Calculated properties

According to r²SCAN, Sr2CaMg3 (#123) has a bulk modulus B of 22 GPa.
At the r2SCAN shifted to the HSE06 gap level, IrPTe (#198) shows a refractive index extrapolated to infinite wavelength of 3.84, a clamped-ion dielectric permittivity ε(∞) of 14.7, a n(589 nm) of 4.52, a threshold energy for direct absorption of 1 per micrometer of 2.26 eV, a calculated absorption onset relative to the band gap of 0.71 eV and a threshold energy for direct absorption of 10 per micrometer of 2.63 eV.
According to r2SCAN+rVV10, KPb2AcCl8 (#47) has a Vzz(K) of 0.40 ×10²¹ V/m², an EFG asymmetry (K) of 0.04, a magnitude of the K quadrupole coupling constant of 0.589 MHz, a K NQR frequency ν_NQR (highest line) of 0.295 MHz, a Vzz(Pb) of -7.97 ×10²¹ V/m² and an EFG asymmetry (Pb) of 0.84.
At the r2SCAN+U level, LiFe(SeO4)2 (#12) shows a bulk-to-shear modulus ratio of 1.24, a longitudinal sound velocity of 4.73 km/s, a shear-wave speed cs of 2.95 km/s, a Debye-averaged speed of sound of 3.25 km/s, a Debye temperature θD of 420 K and a minimum phonon thermal conductivity of 1.1 W/mK.
At the r²SCAN level, Ba2AgSi3 (#69) shows a L* (CIELAB colour) of 70, an a* value of -4, a b* value of 1 and a C* value in CIELAB color space of 4.
According to r²SCAN, Rb2YOsO6 (#225) has a L* (CIELAB colour) of 55, an a* value of 1, a b* value of -21 and a C* value in CIELAB color space of 21.
At the r²SCAN level, CaYO(BO3) (#62) shows an occupation n_4d per Y atom of 1.2, an yttrium 4d band centre (filled states only, valence band top at zero) of -2.13 eV, an occupation n_2p per B atom of 1.0, a boron 2p band centre (filled states only, valence band top at zero) of -4.14 eV, an occupation n_2p per O atom of 5.0 and an oxygen 2p band centre (filled states only, valence band top at zero) of -2.10 eV.
According to r²SCAN, Sr5AuIn4 (#123) has a plasma frequency of 4.89 eV, a Fermi velocity vF (rms) of 7.21 ×10⁵ m/s, an electrical resistivity times electron MFP of 16.0 ×10⁻¹⁶ Ω m², a ħω_p,min of 4.37 eV, a ħω_p (max) of 5.12 eV and a product of resistivity and electron mean free path along the most favourable axis of 14.4 ×10⁻¹⁶ Ω m².